Calculated properties

compound  space group  system  theory  remark  result
TiCoB3  Cmcm  (110) surface, ending in Ti over Co  r2SCAN meta-GGA  -  surface energy per unit area 3.79 J/m²
bulk Janus 3R-MoSSe  -  S antisite on the Mo site (SMo), at the defect's most favorable μ limit  r2SCAN+rVV10 with HSE06 band edges  -  defect formation energy at mid-gap 3.68 eV
BaMg$_{12}$ (100)  #139  BaMg$_{4}$ termination above Mg  r2SCAN meta-GGA  -  work function Φ 3.33 eV
NaRhZrO4  Imma  Zr on Rh's site  DD-RSH-CAM  -  (+1/0) CTL above the VBM 2.79 eV; (+1/0) CTL below the CBM 1.95 eV; (0/−1) CTL above the VBM 3.86 eV; (0/−1) CTL below the CBM 0.87 eV
B$_{4}$HoMo  #55  substitutional Si on the B site (SiB), Wyckoff site 4h, x = 0.21, y = 0.81, z = 0.5  HSE06 hybrid DFT  further charges may be stable; 4f levels left out  (+1/0) CTL above the VBM 0.51 eV; (+1/0) CTL below the CBM 0.00 eV
Fe$_{3}$S$_{4}$Tl$_{2}$ (110)  #72  Tl termination above 2 S  r2SCAN meta-GGA  -  directionally averaged tensile surface stress -0.1 N/m
GaO$_{3}$Rh (10$\bar{1}$4)  #148  O termination above 2 O, from the bulk band edges  r2SCAN meta-GGA  -  ionization energy 6.43 eV
D03 Mn$_{3}$Si (110)  -  Mn$_{3}$Si termination above Mn$_{3}$Si  r2SCAN meta-GGA  -  site-projected magnetic moment of the outermost Mn atoms 3.31 μ_B
AsSbSe$_{3}$ (012)  #11  half a plane of Se termination above As  r2SCAN+rVV10  -  theoretical surface band gap 0.23 eV
Zn2As2O7  C2/c  Si on As's site, site 8f at 0.24 0.02 0.54, in the growth that favours it most  r2SCAN with HSE06 band edges  further charges may be stable  defect formation energy at the valence band maximum (q = +1) 2.60 eV; defect formation energy at the valence band maximum (q = 0) 1.92 eV; defect formation energy at the valence band maximum (q = -1) 3.28 eV
Cu$_{2}$Se$_{2}$SiTe$_{2}$Zn (100)  #42  half a plane of Cu termination above Se, from the bulk band edges  r2SCAN meta-GGA  -  ionization energy 4.96 eV
CaLaPdZn (011)  #38  La termination above Ca  r2SCAN meta-GGA  -  work function Φ 2.79 eV